Simulation summary

compound & symmetry & system & method & remark & result & experimental value \\
\hline
cesium lithium chromium iodide Cs2LiCrI6 & P-3m1 & neutral interstitial I (I_i), cell size N_atoms = 30 & DD-r2SCANH & doubtful & calculated maximum gap around the Fermi energy 1.889 eV & - \\
ilmenite-type magnesium metasilicate & - & Br substituting for O (Br_O), dopant: Br, 2.38% & r2SCAN+D3(BJ) & doubtful: the cell isn't fully relaxed & calculated maximum gap around the Fermi energy 4.066 eV; calculated energy separation between the highest filled and lowest empty states 1.663 eV & undoped MgSiO3 (enstatite, Pbca): band gap 8.8 eV (300 K, normal-incidence specular reflectance) \\
Zn2MgSSe2 & Cm & Te substituting for Se (Te_Se) (site 3 of 4), 1 in every 8 substituted & r2SCAN+D4 & - & calculated maximum gap around the Fermi energy 2.159 eV; calculated energy separation between the highest filled and lowest empty states 2.159 eV & - \\
PtBr2I2 & C2/m & - & r2SCAN+rVV10 & - & calculated maximum gap around the Fermi energy 0.387 eV; calculated energy separation between the highest filled and lowest empty states 0.387 eV & - \\